| Formula | Space group | Case | Functional | Remark | Result |
|---|---|---|---|---|---|
| NiAs-type PtBi | P63/mmc | - | DFT-PBEsol | - | bulk elastic modulus 123 GPa |
| Sc3IrC4 | No. 12 | - | DFT-r2SCAN | - | mass density 6.71 g/cm³; formation energy with respect to competing phases -23 meV per atom; cohesive energy 6.83 eV atom⁻¹; N(EF) 0.17 per eV per atom |
| Bi2SbTe2S | No. 164 | - | r2SCAN+rVV10 | - | mass density 7.18 g/cm³; formation energy with respect to competing phases 8 meV per atom; cohesive energy 2.91 eV atom⁻¹; N(EF) 0.02 per eV per atom |
| ErBiO3 | R3c | - | DFT-HSE06 | 4f levels left out | calculated Eg^dir 4.41 eV; calculated Eg (with SOC) 3.78 eV |
| KErTe2 | No. 166 | - | the study of doping limits (r2SCAN+rVV10, against HSE06's band edges) | - | n-type Fermi-level pinning position below the conduction band edge -0.749 eV; VBM-referenced Fermi energy at the hole-doping limit -0.49 eV |
| Y2Bi2As2Se3 | No. 164 | - | r2SCAN+D4 | - | atomic volume 27 Å³ per atom |
| Li2B2Se5 | Cmcm | (021) surface | r2SCAN+rVV10 | - | surface formation energy 0.2 J/m^2 |
| gahnite (zinc aluminate) | - | - | G0W0@r2SCAN, before the exciton | - | calculated fundamental gap from G0W0 without electron–hole interaction 7.21 eV |
| Na2Hf(OH)6 | No. 148 | - | r2SCAN+rVV10 | - | magnetic moment per atom 0.0 μ_B/atom |
| 8H hexagonal perovskite Ba2CrTaO6 | - | - | r2SCAN, with PBEsol+U's ε∞ | - | ω_max(Γ) with LO–TO splitting 833 cm^-1 |
| Zr4N3 | C2/m | (31-1) surface | DFT-r2SCAN | - | E_ads(H) from r2SCAN -0.73 eV; OH adsorption energy (r2SCAN) -1.894 eV; r²SCAN adsorption energy difference ΔE_H − ΔE_OH 1.17 eV |
| PtSi64 | R-3m | interstitial He | DFT-r2SCAN | - | Eb of one added He atom -1.05 eV; ΔV on adding one He atom 3.9 Å3; change in total magnetic moment of the cell on adding one He atom 0.00 Bohr magnetons |
| PdGeTe4 | P2/m | - | r2SCAN+rVV10 | - | atomic volume 26 Å³ per atom |
| Ra4SrAu2O8 | No. 139 | - | DFT-r2SCAN | - | atomic volume 18 Å³ per atom |
| MgCo | Fd-3m | - | DFT-r2SCAN | - | largest atomic magnetic moment 1.99 Bohr magnetons; magnetization 0.61 T; spin polarization ratio at the Fermi energy (absolute value) 51 %; E(lowest non-FM order) − E(FM) 74 meV per magnetic atom |
| MgSn2O5 | No. 63 | - | DFT-r2SCAN | - | ε∞ (r2SCAN) 3.49 |